First-principles data

compound; symmetry; theory; result
Ga4Al4P5As3; Pmm2; GAM; calculated smallest direct gap 1.542 eV
PdNi2AgIn6; Pm; SevenNet-0 (machine-learned potential); compression modulus 78 GPa